GdSi₄Y (No. 119), +2.25% shear deformation between [001] and [100] / PBEsol / density of states within about 0.2 eV of the Fermi energy: 0.472 states/eV per atom / near-EF spin polarization: -13.40 % / highest spin magnetic moment among all atomic sites: 6.723 Bohr magnetons / energy relative to the unstrained structure: 0.820 meV per atom / tangential stress: 0.635 GPa